half-Heusler ZrCoSb (space group F-43m), neutral H interstitial, 24-atom cell by TPSS -> calculated maximum gap around the Fermi energy 0.928 eV, calculated electronic gap between occupied and empty levels 0.000 eV
In4AlP3As2 (space group R3m), (11-20) surface, 4.2 Å film by DFT (PBEsol) -> calculated E_gap 1.73 eV
lead(II) iodide, freestanding sheet by hybrid DFT (HSE06) -> IP 6.88 eV
tin monoxide, neutral Sn monovacancy in a sheet, 36-atom cell, O-rich growth conditions by SevenNet-l3i5 (machine-learned potential) -> energy of formation -1.09 eV